First-principles data

r2SCAN+rVV10 predicts that a shorted metal-ferroelectric-metal structure of Pca2_1 Hf0.5Zr0.5O2(001) with Ti-terminated TiN(111) as top and bottom electrodes (8 cation planes thick, ordered alloy, rock-salt TiN strained to fit the film, abrupt single-domain model, polarization counted from cubic fluorite, with Nb in place of the metal of the electrode's first plane at its top interface, polarized away from the top interface, at the interface that the polarization points toward) (remark: not checked against measurements; the film became distorted at an interface; the film reconstructed here) has a 2D density of Zr(film)···Ti(electrode) close contacts of 13.9 per nm², a shortest distance from a film zirconium atom to an electrode titanium atom of 2.89 angstrom and an average contact length d_avg from zirconium in the film to titanium in the electrode of 3.37 angstrom.